Computed values

When the H–B complex (H_i–B_N) in h-BN (at the measured lattice, charge 0, spin 1/2, about Cs symmetry, nucleus: B with 1 H at 1.24 Å and 3 B at 1.59 to 1.69 Å, part of the defect and with the most spin) is calculated with HSE (remark: in a test radical the isotropic part was over 25% off the all-electron value), the principal ¹¹B hyperfine coupling constant of smallest magnitude is 4.38 MHz, the middle ¹¹B hyperfine tensor eigenvalue (ordered by magnitude) is 4.63 MHz, the largest-magnitude principal value of the ¹¹B hyperfine tensor is 102 MHz and the core spin-polarisation contribution to the ¹¹B Fermi contact term is -40.8 MHz.